DFT results

Formula; Symmetry; System; Functional; Remark; net magnetization [μ_B/atom]
(110) beta-RbCrCl3 surface; -; film thickness 12.0 Å; r²SCAN+rVV10; not the ground state; 0.80
HfVSnS6; #8; -; r²SCAN+D3(BJ); -; 0.11